Simulation summary

formula	symmetry	case	theory	result	experiment
YbIn	Pm-3m, #221	-	r²SCAN	mass per unit volume 8.91 g/cm^3; energy above the convex hull of competing phases -87 meV atom⁻¹; atomization energy per atom 2.83 eV atom⁻¹; N(EF) 0.77 per eV per atom	-
ThGeTe	I4/mmm, #139	-	PBE	mass per unit volume 8.73 g/cm^3; energy above the convex hull of competing phases -87 meV atom⁻¹; atomization energy per atom 5.14 eV atom⁻¹; N(EF) 0.23 per eV per atom	ThGeTe (tetragonal): density = 8.97 g/cm³ (powder, X-ray density)
CsCl-type VFe	-	-	r²SCAN	mass per unit volume 7.01 g/cm^3; energy above the convex hull of competing phases 55 meV atom⁻¹; atomization energy per atom 4.72 eV atom⁻¹; N(EF) 0.81 per eV per atom	-
LiCoN	Pnma, #62	-	r2SCAN+rVV10	mass per unit volume 4.47 g/cm^3; energy above the convex hull of competing phases 23 meV atom⁻¹; atomization energy per atom 4.08 eV atom⁻¹	-
CaAu2O4	I4_1/a, #88	-	PBE	mass per unit volume 8.77 g/cm^3; energy above the convex hull of competing phases -198 meV atom⁻¹; atomization energy per atom 4.02 eV atom⁻¹	-
La2Te3	Fddd, #70	spin polarization neglected	PBE	mass per unit volume 5.21 g/cm^3; atomization energy per atom 4.70 eV atom⁻¹	La2Te3 (I-43d): cohesive energy = 4.76 eV per atom (heats of formation); La2Te3 (Th3P4-defect structure, I-43d): density = 6.6 g/cm³
Ti6Sb2N	P-3m1, #164	-	PBEsol	mass per unit volume 6.46 g/cm^3; N(EF) 1.05 per eV per atom	-
Sc2RhAl3	Cmcm, #63	-	r²SCAN	mass per unit volume 4.43 g/cm^3; energy above the convex hull of competing phases 27 meV atom⁻¹; atomization energy per atom 4.84 eV atom⁻¹; N(EF) 0.69 per eV per atom	-
alpha-BaZn2P2	-	-	PBE	mass per unit volume 5.09 g/cm^3; energy above the convex hull of competing phases -122 meV atom⁻¹; atomization energy per atom 2.93 eV atom⁻¹	-
LaMgAg2	R-3m, #166	-	r²SCAN	mass per unit volume 6.55 g/cm^3; atomization energy per atom 3.12 eV atom⁻¹; N(EF) 0.801 per eV per atom	-
Ta3C2	P6_3/mmc, #194	-	r²SCAN	mass per unit volume 14.80 g/cm^3; energy above the convex hull of competing phases 26 meV atom⁻¹; atomization energy per atom 8.50 eV atom⁻¹; N(EF) 0.23 per eV per atom	-
RbAgHfF6	Cc, #9	-	r²SCAN	mass per unit volume 6.27 g/cm^3; energy above the convex hull of competing phases 16 meV atom⁻¹; atomization energy per atom 4.94 eV atom⁻¹	-
In2O(PO4)	P-1, #2	-	r²SCAN	mass per unit volume 5.64 g/cm^3; energy above the convex hull of competing phases -16 meV atom⁻¹; atomization energy per atom 4.90 eV atom⁻¹	-
Rb3FeS3	P2_1/c, #14	-	r2SCAN+rVV10	mass per unit volume 3.28 g/cm^3; energy above the convex hull of competing phases -22 meV atom⁻¹; atomization energy per atom 3.57 eV atom⁻¹	-
KSnF5	P63/mmc	-	PBE	mass per unit volume 1.67 g/cm^3; energy above the convex hull of competing phases 50 meV atom⁻¹; atomization energy per atom 3.96 eV atom⁻¹	-
Nb5Pd4P4	I4/m, #87	-	r²SCAN	mass per unit volume 8.62 g/cm^3; energy above the convex hull of competing phases 17 meV atom⁻¹; atomization energy per atom 5.60 eV atom⁻¹; N(EF) 0.41 per eV per atom	-
Ba3Y4O9	R32, #155	-	r²SCAN	mass per unit volume 5.55 g/cm^3; energy above the convex hull of competing phases 24 meV atom⁻¹; atomization energy per atom 6.47 eV atom⁻¹	-
LaIrH6	Pa-3	-	r²SCAN	mass per unit volume 7.41 g/cm^3; atomization energy per atom 3.74 eV atom⁻¹	-
NaCoSnO4	P-6, #174	-	r²SCAN	mass per unit volume 6.00 g/cm^3; energy above the convex hull of competing phases 79 meV atom⁻¹; atomization energy per atom 4.55 eV atom⁻¹	-
Ca2CoFeO6	P2_1/c, #14	-	r2SCAN+U	mass per unit volume 4.54 g/cm^3; energy above the convex hull of competing phases 52 meV atom⁻¹	-
TiTaV4	F-43m, #216	-	PBE	mass per unit volume 7.99 g/cm^3; atomization energy per atom 5.83 eV atom⁻¹; N(EF) 2.24 per eV per atom	-
CoS	Cccm	-	r²SCAN	mass per unit volume 4.64 g/cm^3; energy above the convex hull of competing phases 281 meV atom⁻¹; atomization energy per atom 4.07 eV atom⁻¹	CoS (P63/mmc): density = 5.95 g/cm³, cohesive energy = 805 kJ/mol (heats of formation)
Ti2ZnH2	I4/mmm, #139	-	r2SCAN+D3	mass per unit volume 5.33 g/cm^3; energy above the convex hull of competing phases 41 meV atom⁻¹; N(EF) 0.56 per eV per atom	-
Sr2TiRuO6	P4/mbm, #127	-	r²SCAN	mass per unit volume 5.82 g/cm^3; energy above the convex hull of competing phases -2 meV atom⁻¹; atomization energy per atom 5.92 eV atom⁻¹; N(EF) 0.13 per eV per atom	-
Zr2Pb15S3	P-6m2	-	r²SCAN	mass per unit volume 9.89 g/cm^3; energy above the convex hull of competing phases 28 meV atom⁻¹; atomization energy per atom 3.56 eV atom⁻¹; N(EF) 0.47 per eV per atom	-
NaNbOCl4	P1, #1	-	rev-vdW-DF2	mass per unit volume 2.73 g/cm^3; energy above the convex hull of competing phases 18 meV atom⁻¹	-
ZrNbB4	P6/mmm, #191	-	r²SCAN	mass per unit volume 6.47 g/cm^3; energy above the convex hull of competing phases -5 meV atom⁻¹; atomization energy per atom 7.06 eV atom⁻¹; N(EF) 0.23 per eV per atom	-
Cs3V2Br7	Cmmm, #65	-	r2SCAN+U	mass per unit volume 4.12 g/cm^3; energy above the convex hull of competing phases 27 meV atom⁻¹	-
K2OsSnH6	Fm-3m, #225	-	r²SCAN	mass per unit volume 5.12 g/cm^3; energy above the convex hull of competing phases 254 meV atom⁻¹; atomization energy per atom 2.72 eV atom⁻¹	-
(NS2F2)(AsF6)	P2_1/m, #11	-	r2SCAN+D4	mass per unit volume 2.78 g/cm^3; energy above the convex hull of competing phases 82 meV atom⁻¹	-
OsInGa2	Pc, #7	-	r²SCAN	mass per unit volume 9.54 g/cm^3; atomization energy per atom 4.24 eV atom⁻¹	-
Cu2SeS3	R-3, #148	-	r2SCAN+rVV10	mass per unit volume 5.00 g/cm^3; energy above the convex hull of competing phases 25 meV atom⁻¹; atomization energy per atom 3.54 eV atom⁻¹; N(EF) 0.50 per eV per atom	-